rev-vdW-DF2 predicts that BF₃/NiSi(010), clean surface, Pnma setting (b shortest) (molecular adsorbate, areal density 0.89 nm⁻²) (remark: not checked against measurements; the thin slab distorts; the surface is metastable, as it has a lower form; at best metastable, as a reacted form is lower in r2SCAN+rVV10) has an adsorption energy (negative if bound) of -0.19 eV.

rev-vdW-DF2 gives SiH2(NHtBu)2 adsorbed on TiN(111), with a full layer of NH in the places of the next N (molecular adsorbate, areal density 0.68 nm⁻²) (remark: not checked against measurements; an idealized termination) an adsorption energy (negative if bound) of -0.75 eV.

HSE06-D3//r2SCAN+rVV10 gives SiH2(NMe2)2 adsorbed on Si(100)-(2×1), with one H on each dimer atom (molecular adsorbate, areal density 0.85 nm⁻²) (remark: not checked against measurements) an adsorption energy (negative if bound) of -0.64 eV.

r2SCAN+rVV10//rev-vdW-DF2 predicts that CH3CH(CH3)NCH2 adsorbed on Si-terminated CoSi2(111) (remark: the same calculation in rev-vdW-DF2 missed its lab check) has an adsorption energy (negative if bound) of -1.78 eV and a formation energy (against CH4(g), NH3(g) and H2(g)) of 2.93 eV.

ωB97M-V//r2SCAN+rVV10 predicts that clean InP(110) with adsorbed SiH₃(NiPr₂) (molecular adsorbate, areal density 0.68 nm⁻²) (remark: the same calculation in r2SCAN+rVV10 missed its lab check) has an adsorption energy (negative if bound) of -1.01 eV.

HSE06-D3//r2SCAN+rVV10 predicts that CH₄ adsorbate on non-crystalline SiO₂ with an areal density of 4.1 Si-CH₃ groups per nm² (molecular adsorbate, areal density 0.69 nm⁻²) (remark: not checked against measurements; one small patch, and a learned potential made the glass) has an adsorption energy (negative if bound) of -0.25 eV.

r2SCAN+rVV10 gives CF₂ on the bare (110) surface of rutile SnO₂ (molecular adsorbate, areal density 0.78 nm⁻²) (remark: not checked against measurements; electrons probably enter the slab's conduction band, so it's sensitive to the cell and method; a lower structure may have been missed; depends on the slab's thickness; a bond of the surface opens) an adsorption energy (negative if bound) of -2.95 eV.

RPBE-D3//r2SCAN+rVV10 predicts that OH adsorbed on amorphous HfO2 with 6.7 OH per nm² (coverage 0.84 per nm², intact) (remark: not checked against measurements; one small patch, and a learned potential made the glass) has an adsorption energy (negative if bound) of -1.32 eV.

r2SCAN+rVV10 predicts that butanal adsorbed on bare α-MoO3(010) (molecular adsorbate, areal density 0.77 nm⁻²) has an adsorption energy (negative if bound) of -0.52 eV.

RPA@PBEsol//r2SCAN+rVV10 predicts that NH₃ adsorbed on bare 4H-SiC(11-20) (molecular adsorbate, areal density 0.93 nm⁻²) (remark: this method missed its lab check) has an adsorption energy (negative if bound) of -2.18 eV.

r2SCAN+rVV10//rev-vdW-DF2 gives CO2 adsorbed on Mo(110) precovered with 5.3 C per nm² (1.12 nm² cell) (remark: the same calculation in rev-vdW-DF2 missed its lab check on clean surfaces; the surface itself rearranges; the layer has a lower arrangement that the search missed) an adsorption energy (negative if bound) of -2.37 eV and a change in adsorption energy from the clean surface (positive if weaker) of -0.60 eV.

ωB97M-V//r2SCAN+rVV10 predicts that SiH₄ adsorption on GaN(10-10) bearing Ga–NH₂ and N–H terminations, one per top atom (molecular adsorbate, areal density 1.01 nm⁻²) (remark: not checked against measurements) has an adsorption energy (negative if bound) of -0.31 eV.

r2SCAN+rVV10//rev-vdW-DF2 predicts that Al(Me-amd)(CH3)2 adsorbed on Ru(0001) (Me-amd: N,N'-dimethylacetamidinate) (remark: the same calculation in rev-vdW-DF2 missed its lab check; a bond is so stretched that an adsorbate may be little more than its pieces; some starts fell apart, so it may be short-lived) has an adsorption energy (negative if bound) of -3.17 eV and a formation energy (against Al(s), CH4(g), NH3(g) and H2(g)) of 2.08 eV.

HSE06-D3//r2SCAN+rVV10 predicts that SiMe4 adsorbed on bare monoclinic ZrO2(-111) (coverage 0.75 per nm², intact) (remark: not checked against measurements) has an adsorption energy (negative if bound) of -0.82 eV.

RPA@PBEsol//r2SCAN+rVV10 predicts that O* on clean Ir(111) (adsorbate density 0.98 nm^-2) has an adsorption energy (negative if bound) of -4.13 eV.

rev-vdW-DF2 predicts that atomic F adsorbed on bare WC(0001), ending in W (coverage 1.14 per nm²) (remark: the same calculation in r2SCAN+rVV10 missed its lab check) has an adsorption energy (negative if bound) of -5.26 eV and an adsorption energy (against half a free F2 molecule) of -4.08 eV.